{"formula": "K2Ag2NiCl6", "sg": "C2/m", "xc": "r²SCAN+U+rVV10", "net magnetic moment μ [Bohr magnetons per atom]": 0.2}